formula	symmetry	system	theory	remark	result
intermetallic MgPt₂Ga(112̄0)	P6₃/mmc	10.6-Å-thick slab	rev-vdW-DF2	doubtful	electronic density of states near the Fermi level (within about 0.2 eV) 0.450 states/eV per atom
magnesium actinium oxide (MgAc₂O₄)	I4/mmm	(1 0 0) surface, 5.9-Å-thick slab	HISS	doubtful: it includes the strain energy of another functional's geometry	surface formation energy 1.40 J/m2
intermetallic Ta₅W₄	I4/mmm	-	PET-OMAD-S (machine-learned potential)	-	elastic stiffness c44 67.80 GPa; polycrystalline Poisson's ratio ν (Hill average) 0.358; longitudinal wave velocity of the polycrystalline aggregate 4.147 km/s; polycrystalline transverse sound velocity 1.949 km/s; θD from elastic constants 255.4 K
intermetallic Ta₂Mo(1 0 0)	C2/m	16.0-Å-thick slab	r2SCAN+SOC	-	electronic density of states near the Fermi level (within about 0.2 eV) 1.000 states/eV per atom
Sr2Ag3GaAl4	P-4m2	neutral Ar interstitial, 30-atom cell, from the pure elements	PBEsol	-	formation energy E_f 4.04 eV
Hf2InC MAX phase	P63/mmc	neutral In vacancy, 32-atom cell, from the pure elements	PBEsol	-	formation energy E_f 2.99 eV
Ga₂In₂N₃As	P3m1	-	sX-LDA	-	calculated Eg 0.00 eV
silicon(IV) oxide (SiO₂)	I4̄2d	Fe_Si, dopant: Fe, 25%	HSE06	-	total magnetic moment per cell 4 μ_B
ordered GaAs₀.₇₅Sb₀.₂₅	Pmm2	neutral V_As (site 2 of 2), 32-atom supercell, elemental reference states	LDA	doubtful: it includes the strain energy of another functional's geometry	formation energy E_f 3.30 eV
intermetallic Co₂Pd₃Ni₃	Cm	-	r2SCAN	-	electronic density of states near the Fermi level (within about 0.4 eV) 1.000 states/eV per atom; spin polarization near EF -71.94 %; largest local spin magnetic moment μ_spin 2.114 μ_B
zinc niobium fluoride (ZnNbF₆)	P312	-	PBEsol	-	lowest ω_opt(Γ) (< 0 if imaginary) 107.2 1/cm
intermetallic Sr₂Au(0 0 1)	Pnnm	9.0-Å-thick slab	MS-PBEl	-	electronic density of states near the Fermi level (within about 0.2 eV) 0.706 states/eV per atom
L12 trinickel aluminide(3 1 1)	-	5.3-Å-thick slab	HSEsol	-	electronic density of states near the Fermi level (within about 0.2 eV) 0.280 states/eV per atom; spin polarization near EF 9.77 %; largest local spin magnetic moment μ_spin 0.899 μ_B
Cs₃H₂F(1 1 0)	I4/mmm	6.1-Å-thick slab	HSE06	-	calculated minimum direct energy gap 3.551 eV
Sn₄ZrS₂Se₈	P1	neutral V_Se (site 2 of 8), 30-atom simulation cell	HSE06+D3(BJ)	-	calculated largest energy gap near the Fermi level 0.930 eV; calculated E_gap (HOMO-LUMO) 0.930 eV
calcium cobalt silicide (CaCo₂Si₂)	I4/mmm	(1 0 0) surface, 11.5-Å-thick slab	HSE06	doubtful: it includes the strain energy of another functional's geometry	surface formation energy 2.05 J/m2